{"compound": "silicon (Si)", "space_group": "Fd-3m", "system": "Mg interstitial at the 30° Shockley partial dislocation, Burgers vector 1/6⟨112⟩, line along ⟨110⟩, glide plane (111), core structure: glide set, with its core atoms paired along the line, one defect per 15.4 Å of line", "method": "HSE06 on r2SCAN geometries", "remark": "the same calculation in r2SCAN missed its lab check", "Eb to the dislocation (Eb > 0 attractive), EF at midgap, q_core = +1, q_bulk = +2 [eV]": 1.02, "segregation energy to the dislocation for charge state +2, sign chosen so that positive means attraction [eV]": 0.94, "segregation energy to the dislocation for charge state +1, sign chosen so that positive means attraction [eV]": 1.37}